r2SCAN+rVV10 run on SiO2(101) (α-cristobalite, 4.9 single silanols/nm²), reaction O-GaMe2* + N2O → O-GaMe(OMe)* + N2 (oxidant's insertion; following O-H* + GaMe3 → O-GaMe2* + CH4; the grafted Ga is bonded to one O and one OH of the surface), simulation box cross-sectional area: 1.63 nm2 (remark: not checked against measurements) finished: energy of adsorption of the unreacted species (exothermic taken as negative) = -0.29 eV, E_rxn (non-interacting reactants to non-interacting products) = -2.80 eV, ΔE (separated reactants → adsorbed products, before desorption) = -2.93 eV, energy of desorption of the volatile reaction product = 0.13 eV
HSE06-D3(BJ)//r2SCAN+rVV10 run on β-phase Si3N4(0001) at coverages of 6.0 NH2 nm⁻² and 6.0 NH nm⁻², reaction B-N-H* + Ti(NMe2)4 → B-N-Ti(NMe2)3* + HNMe2 (next cycle's ligand exchange; following N-H* + BCl3 → N-BCl2* + HCl and then N-BCl2* + NH3 → N-BCl(NH2)* + HCl and then N-BCl(NH2)* + NH3 → N-B(NH2)2* + HCl; the grafted B is bonded to one NH of the surface), simulation box cross-sectional area: 1.50 nm2 (remark: not checked against measurements) finished: energy of adsorption of the unreacted species (exothermic taken as negative) = -0.77 eV, E_rxn (non-interacting reactants to non-interacting products) = -0.57 eV, ΔE (separated reactants → adsorbed products, before desorption) = -1.03 eV, energy of desorption of the volatile reaction product = 0.46 eV
rev-vdW-DF2//r2SCAN+rVV10 run on (2×1) Ge(100) with one hydrogen atom chemisorbed on each atom of the surface dimers, etch step (*Ge)2(*GeH)Ge(NH2) + HCl(g) → (*Ge)2GeCl(NH2) + *GeH2 (HCl breaking the Ge-Ge dimer bond), simulation box with 1.28 nm² in-plane area (remark: not checked against measurements; a proton is already shared or passed in the adsorbed state) finished: adsorption energy of the pre-reaction complex (negative if exothermic) = -1.00 eV